MACE-MPA-0+D3(BJ) (machine-learned potential) run on monoclinic strontium silver gold oxide (Sr2AgAuO4) in C2/m finished: Debye temperature from elastic constants = 282.7 K
PBEsol run on Li2In2S3Se in C2 finished: static relative permittivity = 8.4
WC run on tetragonal intermetallic Ta2MoZn in P4/mmm finished: mean density of states in a window of roughly ±0.2 eV centred on EF = 0.401 states/eV per atom
HSE06 run on orthorhombic intermetallic Mo4W3Al in Pmmm finished: volume = 15.4 Å3/atom
r2SCAN run on HgMg3S2Te2 in R3m finished: E_f = -1.06 eV/atom
PBEsol run on tetragonal intermetallic ScTiZr6Cu4 in I4mm, biaxially strained by -2.4% in the (001) plane finished: lowest zone-centre optic mode frequency (negative when imaginary) = 77.09 cm⁻¹
DD-RSH-CAM+SOC run on monoclinic Sr2La2Ag2Se3S3 in Cm finished: calculated band gap Eg = 2.41 eV
MS-PBEl run on cubic intermetallic MgTiAuZn in F-43m finished: mean density of states in a window of roughly ±0.2 eV centred on EF = 0.476 states/eV per atom, Fermi-surface average of vF = 4.300 10⁵ m/s
r2SCAN run on monoclinic CaAg2SiSTe3 in Cm (remark: without LO-TO splitting) finished: ω_max(Γ) = 478 cm⁻¹
PBEsol run on rhombohedral GaAlB2N4 in R3m, at a pressure of 20 GPa finished: volume = 7.8 Å3/atom
rev-vdW-DF2 run on cubic intermetallic Ca2AgIn in Fm-3m finished: mean density of states in a window of roughly ±0.2 eV centred on EF = 0.666 states/eV per atom, Fermi-surface average of vF = 6.357 10⁵ m/s
HSE06 run on trigonal sodium thorium antimonide (Na2ThSb2) in P-3m1 finished: calculated band gap Eg = 1.25 eV
DD-r²SCANH run on orthorhombic In3Ga2P4As in Imm2, biaxially strained by -1.5% in the (001) plane finished: calculated minimum direct band gap = 1.494 eV
HSE06 run on tetragonal intermetallic LaZnAl3 in I-4m2, cell parameters taken from LaZnGa3 finished: calculated band gap Eg = 0.00 eV
LAK run on Cu3Au-type VPt3, +2% axial strain along [111] at fixed cross-section finished: mean density of states in a window of roughly ±0.2 eV centred on EF = 0.825 states/eV per atom, spin polarization near EF = 41.69 %, maximum atom-resolved spin moment = 1.769 μB, E_strain = 6.242 meV per atom, uniaxial stress (tension positive) = 6.681 GPa [measured: unstrained VPt3 (phase not stated): ordered moment 1 μB (for V, 1.7 K, atomically ordered)]
SevenNet-0 (machine-learned potential) run on cubic intermetallic BaCoIn3 in Pm-3m finished: Hill shear modulus = 16.47 GPa, modulus of elasticity (Hill average) = 45.13 GPa, single-crystal elastic constant C11 = 106.7 GPa, single-crystal elastic constant C12 = 33.50 GPa, single-crystal elastic constant C44 = 9.01 GPa, ν (Hill average) = 0.370